Calculated properties

Compound	Symmetry	Case	Theory	Remark	Specific surface energy [J/m^2]
(101)-oriented Bi₂CoTi₄ surface	I4/mcm	film 8.7 angstroms in thickness	LDA	doubtful: it includes the strain energy of another functional's geometry	1.78